DFT results

1. amorphous InGaZnO4 of low density (5.53 g/cm³), Zn atom (bonded to 4 O; 2.36 Å from the defect) at an O vacancy holding two H (charge +2; as one H on metal and a hydroxyl; the missing O was bonded to 1 Ga and 2 Zn; nearest metals Ga at 2.1 Å, Zn at 2.2 Å, Zn at 2.5 Å, Zn at 3.3 Å and Ga at 3.9 Å): LAK on r2SCAN geometries (remark: such values missed their lab check; a learned potential made the glass) ⁶⁷Zn quadrupole coupling constant (C_Q) 10.9 MHz